| crystal | space group | case | functional | atomic volume [A^3/atom] |
|---|---|---|---|---|
| In2SbBi | R3m | (0001)-plane biaxial strain: -1.6% | PBE+D3(BJ) | 36 |
| CuFeCl4 | Cmmm | - | PBEsol | 20 |
| Ga4PBi2Sb | I-42m | - | PET-MAD-S 1.6+D3(BJ) (machine-learned potential) | 27 |
| BiSb3S2Te4 | R3m | (001)-plane biaxial strain: -2.4% | PBE+D3(BJ) | 28 |
| Pd2LaGe2 | I4/mmm | pressure: 6 GPa | r2SCAN | 19 |
| ordered Sc0.5In0.5N | R-3m | (10-10)-plane biaxial strain: -2% | PBE | 12 |
| ordered Ge0.2Si0.8C | R3m | pressure: 1.5 GPa | rev-vdW-DF2 | 11 |
| cubic perovskite barium lithium hydride | - | - | PBEsol | 12 |
| AlCuSSe | R3m | (11-20)-plane biaxial strain: -0.75% | PET-MAD-S 1.6 (machine-learned potential) | 20 |
| W3Ta2 | Fmmm | - | r2SCAN | 17 |
| Cd3PAs | Cmme | - | PET-MAD-S 1.6 (machine-learned potential) | 25 |
| SnSi2Ge3 | Imm2 | -1% uniaxial deformation along [001] | PBEsol | 23 |